LDA gives the (111) face of Sc6Sn2N (Fm-3m, no. 225) (20.5 Å thick film) a calculated Eg of 0.00 eV.

rMS-RPBEl gives SnHg3Se4 (I-42m) (remark: doubtful: the gap is so narrow that the bands may be inverted) a conduction-band effective mass of 0.24 m₀.

r²SCAN predicts that Sc4AuAg2In (R-3m, no. 166) has a density of electronic states g(E) within roughly 0.4 eV on either side of the Fermi level of 0.745 states/eV per atom.

r²SCAN predicts that a Sr-for-Lu substitution (Sr_Lu) in Ba2LuWO6 (Fm-3m, no. 225) (1 out of 4) has a density of electronic states g(E) within roughly 0.4 eV on either side of the Fermi level of 0.300 states/eV per atom.

PBEsol gives Ti5NbZn6 (Immm, no. 71) an average volume per atom of 14.9 Å³/atom.

r²SCAN predicts that Sr substituting for La (6-fold site) in La3NbO7 (C2221) (16.7% Sr) has a cell parameter a of 7.817 Å, a lattice parameter b of 11.02 Å, a unit cell dimension c of 7.852 Å, a mean distance between the dopant and its 6 nearest neighbours of 2.611 Å and a relative change in volume per atom of 0.588 %.

HSE06 gives TlCrVI6 (P312, no. 149) a calculated Eg of 1.28 eV.

HSE06 gives Cd6MgZnS6Se2 (Fmm2, no. 42) a ΔHf of -0.86 eV atom⁻¹.

HSE06 gives a Pd-for-vanadium substitution (Pd_V) in B2 VRu (Pm-3m, no. 221) (Pd doping level: 6.25%) a density of electronic states g(E) within roughly 0.4 eV on either side of the Fermi level of 0.687 states/eV per atom.

r2SCAN+SOC predicts that the (110) face of Pt3Au (Pmmm, no. 47) (11.4 Å thick film) has an E_surf of 1.49 J/m^2.

HSE06 gives neutral antisite Ga on the Y sublattice (Ga_Y) (next to 1 Ga, 12 Ni and 3 Y) in Y3Ni8Ga (Cm, no. 8) (pure-element reservoirs, 36-atom supercell) (remark: doubtful: it includes the strain energy of another functional's geometry) a formation enthalpy of 0.53 eV.

PBEsol predicts that neutral antisite Ir on the Co sublattice (Ir_Co) (next to 4 Si) in IrCo3Si2 (Pmc2_1, no. 26) (24-site supercell) has a density of electronic states g(E) within roughly 0.4 eV on either side of the Fermi level of 0.832 states/eV per atom, a degree of spin polarisation around EF of -5.64 %, a net spin magnetisation per cell of 3.173 μ_B and a largest on-site spin moment of 0.520 μ_B.

mBEEF gives AgCuAsO4 (I-4, no. 82) a calculated maximum gap around the Fermi energy of 0.603 eV and a calculated energy of the lowest unoccupied state relative to the highest occupied state of 0.603 eV.

HSE06 gives an Al-for-Ga substitution (Al_Ga) in Ca2IrGaO6 (C2/m, no. 12) (1 out of 4) a substitution energy E_sub of -2.93 eV.

PBEsol predicts that a (101) film of LaPd4In2 (film thickness ~9 Å, plane indexed on the ordered lattice, Sn replacing the outermost In atoms) has an average nearest-neighbor distance of 2.738 Å, a thickness between the outermost atoms of 6.775 Å and a nearest-neighbour distance from a substitution site to the rest of the slab of 2.734 Å.

PBEsol predicts that V4Co4SiGe3 (P-43m, no. 215) (remark: doubtful) has an average high-frequency dielectric constant of 28.24 and a static refractive index n(0) averaged over directions of 5.314.

PBEsol gives the (0001) face of BaMn3As3 (P6_3/m, no. 176) (4.1 Å thick film) a net magnetic moment μ of 0.00 μB per atom.

r²SCAN predicts that Ba2Ir2AlIn7 (P2/m, no. 10) has a ρ_calc of 8.247 g/cm³, an average nearest-neighbor distance of 2.828 Å, a cell parameter a of 7.954 Å, a lattice parameter b of 4.450 Å, a unit cell dimension c of 8.477 Å and a β (conventional cell) of 91.25 deg.

MACE-MPA-0 (machine-learned potential) gives CsRbK2PdPtTe4 (P1, no. 1) a ΔE_mix vs. C2 CsRbK2Pt2Te4 and C2 CsRbK2Pd2Te4 of -2.176 meV per atom.

PBEsol predicts that a Pt-for-Ni substitution (Pt_Ni) in Ca2Rh3Ni (R-3m, no. 166) (1 out of 4) has a substitution energy E_sub of -1.11 eV.

HSE06 gives the (001) face of YNiIn2 (Cmcm, no. 63) (3.6 Å thick film) (remark: doubtful: it includes the strain energy of another functional's geometry) an E_surf of 1.39 J/m^2.

r2SCAN+D4 predicts that a neutral P vacancy (site 1 of 7) in InGa4Al2P7 (R3m) (42-atom cell) (remark: doubtful) has a net spin magnetisation per cell of 1 μ_B.

HISS predicts that OsO2Cl2 (I4/mmm) has a calculated Eg of 0.00 eV.

PBEsol gives the (11-20) face of MgLaSc2Pd4 (R-3m, no. 166) (6.8 Å thick film) an E_surf of 1.25 J/m^2.